Computed values

When a 2D slab of Ca2FeO3Br (P4/nmm) (1 layer) is calculated with r2SCAN+D3(BJ) (remark: not the ground state), the net magnetization is 0.67 μB/atom. When the neutral O vacancy (V_O) (site 1 of 4) in MgZrTa2O8 (P2) (24-atom cell, from the pure elements) is calculated with HSE (remark: doubtful: it includes the strain energy of another functional's geometry), the E_f is 6.83 eV. We ran DFT-LDA on Bi at the Si position (Bi_Si) in ordered Sn1.5Si1.5N4 (P-6) (1 in 6) and found that its computed gap between the highest occupied and lowest unoccupied levels is 0.000 eV. We ran r²SCAN on Pd at the Al position (Pd_Al) in D03 Cu3Al (25% Pd) and found that its a is 5.798 Å, its ⟨d⟩ from the doped site to its 8 NNs is 2.550 Å and its volume change per atom is 0.817 %. When the (100) surface of MnFe7 (Cmmm) (4.2 Å film) is calculated with HSE12s, the computed E_gap is 0.00 eV. When a neutral Sr vacancy in Sr2InTaO6 (C2/m) (30-atom cell, from the pure elements) is calculated with GGA-PBEsol, the E_f is 9.12 eV. We ran r²SCAN on a (1 0 0)-oriented surface of Cd4MnS4Se (I-4) (13.8 Å film) and found that its highest spin magnetic moment among all atomic sites is 4.382 μ_B. When Sb at the Te position (Sb_Te) in ordered KTe0.5S1.5 (P2_1/c) (1 in 4) is calculated with r²SCAN, the net spin magnetisation per cell is 1.002 μ_B and the highest spin magnetic moment among all atomic sites is 0.160 μ_B. When Ba2RhAuN (P4/mmm) is calculated with PET-OMat-S (machine-learned potential), the C44 is 16.09 GPa, the VRH Poisson's ratio is 0.298, the vL (polycrystal) is 3.536 km/s, the isotropic aggregate VS is 1.896 km/s and the Debye temperature (elastic) is 213.5 K. When Y substituting for V in D022 VAl3 (I4/mmm) (1 in 9) is calculated with r2SCAN+SOC (remark: doubtful: it includes the strain energy of another functional's geometry), the energy of substitution is 1.41 eV. We ran optB86b-vdW on a 2D slab of Mo2S2SeTe (C2/m) (1 layer) (remark: doubtful) and found that its E_vac − E_CBM is 3.71 eV. When Sr substituting for Na (site 1 of 2) in Na2MnSiO4 (Pc) (1 in 8) is calculated with HSE (remark: doubtful: it includes the strain energy of another functional's geometry), the energy of substitution is 0.54 eV. When the neutral O interstitial (O_i) in AlBNP (R3m) (64-atom cell, from the pure elements) is calculated with HSE06+D3(BJ) (remark: doubtful: it includes the strain energy of another functional's geometry), the E_f is -2.30 eV. When a (11-20)-oriented surface of Co3PdNi2 (P3m1) (6.3 Å film) is calculated with r²SCAN, the density of states N(E) averaged over approximately EF ± 0.2 eV is 0.845 states/eV per atom, the spin polarization near the Fermi level is -65.71 % and the highest spin magnetic moment among all atomic sites is 2.171 μ_B. We ran BEEF-vdW on Pb substituting for Sn in AgSn2 (I4/mmm) (1 in 18) (remark: doubtful: it includes the strain energy of another functional's geometry) and found that its energy of substitution is 0.01 eV. We ran SevenNet-l3i5 (machine-learned potential) on Pt6Zn2PbSb3 (Pm) and found that its isotropic aggregate VS is 1.411 km/s and its Debye temperature (elastic) is 173.6 K. When Pd7ZnAs2Te2 (I4/mmm) is calculated with r²SCAN, the a is 3.933 Å and the lattice parameter c is 29.25 Å. We ran WC on Cd at the Li position (Cd_Li) in layered LiRhO2 (R-3m) (1 in 13) (remark: doubtful: the moment doesn't fit the electron count, so bands are partly filled on this k-mesh) and found that its net spin magnetisation per cell is 0.725 μ_B and its highest spin magnetic moment among all atomic sites is 0.064 μ_B. When MnFeCo3PtNi2 (P2/m) is calculated with WC, the net magnetization is 1.56 μB/atom. We ran MACE-MPA-0 (machine-learned potential) on Hf5CuZn4 (P4/mmm) and found that its C44 is 81.86 GPa, its VRH Poisson's ratio is 0.310, its vL (polycrystal) is 3.907 km/s, its isotropic aggregate VS is 2.050 km/s and its Debye temperature (elastic) is 262.0 K. When the (11-20) surface of Sc2AuGa3 (P3m1) (8.6 Å film) is calculated with r²SCAN, the density of states N(E) averaged over approximately EF ± 0.2 eV is 0.598 states/eV per atom. When Cs2Ca2H2ClF3 (Fmmm) is calculated with GGA-PBEsol, the relative permittivity εr (electronic contribution, averaged over directions) is 2.873 and the n_avg (long-wavelength limit, mean over directions) is 1.695. We ran r2SCAN+D3(BJ)+SOC on a (1 1 0)-oriented surface of W3Mo2Ge2Si8 (C2/m) (7.8 Å film) and found that its density of states N(E) averaged over approximately EF ± 0.2 eV is 0.410 states/eV per atom. When the neutral I vacancy (V_I) (2-fold site) in a sheet of YI3 (32-atom cell) is calculated with HISS (remark: doubtful), the ionisation energy is 4.62 eV. When the (001) surface of Y2Pt2In3 (C2/m) (6.8 Å film) is calculated with r2SCAN+SOC (remark: doubtful: it includes the strain energy of another functional's geometry), the surface energy per unit area is 1.05 J/m2. When a 2D slab of PtSSe (R-3m) (4 layers) is calculated with MS1, the computed E_gap is 0.70 eV. We ran HSE on a (1 1 0)-oriented surface of Ti3Nb2Ru5 (P4/mmm) (4.3 Å film) (remark: doubtful) and found that its density of states N(E) averaged over approximately EF ± 0.2 eV is 0.465 states/eV per atom. We ran vdW-DF3-opt2 on a (1 0 0)-oriented surface of GaAlBAs3 (Imm2) (5.6 Å film) (remark: doubtful: it includes the strain energy of another functional's geometry) and found that its surface energy per unit area is 0.90 J/m2. When a (1 0 1)-oriented surface of IrRh4In5 (P4/mmm) (12.2 Å film) is calculated with MACE-MPA-0 (machine-learned potential), the surface energy per unit area is 1.66 J/m2. When UPdGa (P-62m) is calculated with GGA-PBEsol, the density of states N(E) averaged over approximately EF ± 0.2 eV is 1.822 states/eV per atom, the spin polarization near the Fermi level is 69.32 % and the highest spin magnetic moment among all atomic sites is 1.822 μ_B. When In2GeSTe2 (I4mm) is calculated with r²SCAN, the a is 4.248 Å, the lattice parameter c is 17.87 Å, the mass per unit volume is 6.072 g/cm^3, the mean NN distance is 2.790 Å and the closest atom–atom distance is 2.503 Å. We ran MS0 on a neutral H interstitial in RbO4Br (Pnma) (48-atom cell, from the pure elements) (remark: doubtful: it includes the strain energy of another functional's geometry) and found that its E_f is -0.68 eV.